Computed values

compound & case & method & remark & result \\
\hline
missing oxygen atom in amorphous In-Ga-Zn oxide with In, Ga and Zn in the atomic ratio 3:1:1 & 168-atom sample no. 8 & DFT (r2SCAN) & a learned potential made the glass; not checked against measurements & mean energy over all O sites relative to the most stable form found, charge +2, each only locally relaxed 1.74 eV; spread (standard deviation) of the site energies over all O sites in charge state +2, each locally relaxed 0.81 eV \\
Pt(111)/w-Al$_{0.86}$Sc$_{0.14}$N(0001)/Pt(111) capacitor in short circuit & 8 cation planes thick, ordered alloy with zigzag chains of the rarer cation, fcc Pt strained to fit the film, abrupt single-domain model, at the interface that the polarization points away from & r2SCAN+rVV10 & not checked against measurements & area-normalised count of contacts from film aluminum to electrode platinum 9.9 per nm²; min. contact length (film Al to electrode Pt) 2.81 angstrom; average Al(film)–Pt(electrode) bond length 2.84 angstrom \\
anatase TiO$_2$ co-doped with 1 Nd substituting for Ti and 1 interstitial H per 8 formula units & lowest arrangement found, stress-free, space group P1, the ideal anatase cell's axes a ≤ b & DFT (LDA) & the same calculation in r2SCAN+rVV10 missed its lab check; the cell is polar, so this may be a frozen ferroelectric's response & a-axis soft-mode frequency 131 cm⁻¹; frequency of the soft mode polarized along b 266 cm⁻¹; soft-mode wavenumber along c 262 cm⁻¹; soft-mode fraction of the ionic dielectric tensor component ε$_{ion}$,aa 0.20; relative weight of the soft mode in the phonon part of the permittivity (E ∥ b) 0.16; Δε$_{soft}$/ε$_{ion}$ along c 0.13 \\
COH* dissociation into OH* and C* on Cu(111) & - & harmonic transition-state theory on RPBE//rev-vdW-DF2 & a lower minimum than the products' lies just after the saddle & log10 of the reverse rate constant in s⁻¹ at 300 °C, per site at unit coverages 5.0 \\
amorphous In-Ga-Zn oxide (In:Ga:Zn = 4:1:1) & O atom (neighbours In at 2.10 Å (which has 5 O), In at 2.12 Å (5 O), In at 2.20 Å (5 O); 5.63 Å from the defect) at an O vacancy holding one H (charge 0; as H on metal; the missing O was bonded to 2 In, 1 Ga and 1 Zn; nearest metals Zn at 2.0 Å, In at 2.3 Å, In at 2.3 Å, Ga at 2.3 Å and Ga at 3.3 Å) & DFT (r2SCAN) & a learned potential made the glass; it may ionize in a larger cell; this form is never the stable one in HSE06 & N$_s$↑ − N$_s$↓ in the atom's PAW sphere 0.007 electrons; p contribution to the atom's net spin in its projector augmented-wave (PAW) sphere 0.042 electrons \\
interstitial hydrogen in amorphous indium gallium oxide (In:Ga = 2:1) & charge -1, with H bonded to In at 1.70 Å, and 2.20 Å from the nearest O & DFT (r2SCAN) & a learned potential made the glass; this method's wavenumbers just missed their lab check & highest harmonic vibrational frequency of H 1862 cm⁻¹; Bader charge of H -0.28 e \\
layered hexagonal (held flat) ZnO with Be on 4.17% of the cation sites & stress-free, one quasi-random Zn46Be2O48 cell & r2SCAN+rVV10 & - & effective number of nearest neighbors of Zn 4.3; mean bond length at Zn sites 2.014 angstrom; effective number of nearest neighbors of Be 3.0; mean bond length at Be sites 1.645 angstrom; effective number of nearest neighbors of O 4.0; mean bond length at O sites 1.978 angstrom \\
amorphous InGaZnO4 of low density (5.24 g/cm³) & Ga atom (bonded to 4 O at 1.80 to 1.87 Å), defect-free, quenched sample 1 & r2SCAN with semicore states & such values missed their lab check; a learned potential made the glass & C_Q (e²qQ/h) of ⁷¹Ga -14.2 MHz \\
unsupported (100) nanosheet comprising 6 cationic layers of orthorhombic Pca21-HfO$_2$ & polar axis c, 1×2 cell, bare, doped with 2 Al for Hf and 1 O vacancy per 51 Å² cell, dopants in the second cation layer & PBEsol on r2SCAN+rVV10 geometries & not checked against measurements; the doped film is only metastable & solution energy relative to corundum and monoclinic HfO$_2$ 0.716 eV per Al; ΔE$_{vac}$(doped) − ΔE$_{vac}$(undoped) with ΔE$_{vac}$ taken as dopant-side face minus far face -0.08 eV \\
gas-phase formation of SiH$_3$OCHO and HN(CH$_3$)$_2$ from SiH$_3$N(CH$_3$)$_2$ and HCOOH by protonolysis & - & transition-state theory with Eckart tunneling on r2SCAN-D4//ωB97X-D3(BJ) & the same calculation in ωB97M-V missed its lab check on rates; overstated, as the saddle lies below the reactants & log10 rate constant (cm3 molecule-1 s-1, 100 °C, high-P limit) -10.1; log10 rate constant (cm3 molecule-1 s-1, 200 °C, high-P limit) -11.1; log10 rate constant (cm3 molecule-1 s-1, 300 °C, high-P limit) -11.7; log10 rate constant (cm3 molecule-1 s-1, 400 °C, high-P limit) -12.1 \\
amorphous In-Ga-Zn oxide (In:Ga:Zn = 3:1:2) & O atom (neighbours Zn at 1.90 Å (which has 4 O), In at 2.05 Å (5 O), In at 2.06 Å (6 O)), defect-free, quenched sample 1, 1 eV broadening, energy scale calibrated to ZnO's measured peak & r2SCAN with a full core hole & such values missed their lab check; a learned potential made the glass & X-ray absorption onset E$_{onset}$ at the O K edge (0.25 Mb criterion) 531.63 eV; centre of gravity of the oxygen K-edge X-ray absorption spectrum over 528–548 eV 538.46 eV; O K-edge XAS peak position (1st of 5 peaks) 533.7 eV; energy position of oxygen K-edge XANES peak 2 of 5 537.3 eV; O K-edge absorption peak energy (3rd of 5 peaks) 539.4 eV; O K-edge NEXAFS peak position (4th of 5) 542.0 eV \\
a-InGaZnO (In:Ga:Zn = 4:2:3) & Zn atom (neighbours O at 1.92, 1.94 and 1.96 Å; H at 1.70 Å; nearest metal Ga at 2.95 Å; 1.7 Å from the defect) at an O vacancy holding one H (charge -1; as H on metal; the missing O was bonded to 2 In and 1 Zn; nearest metals In at 1.7 Å, In at 2.1 Å, Zn at 2.1 Å, In at 3.4 Å and In at 3.5 Å) & DFT (r2SCAN) & not checked against measurements; a learned potential made the glass; metals trap two of the electrons, and in HSE06 such forms are almost never as stable as charge +1; without the cell's charged background, about 0.2 eV higher per unit of positive charge; with the core hole its sign may differ & Zn 1s XPS binding energy shift (initial-state approximation) referenced to the mean of all Zn sites in the defect-free film 0.16 eV; initial-state Zn 1s core-level shift (CLS) from the same atom's binding energy in the pristine structure 0.56 eV \\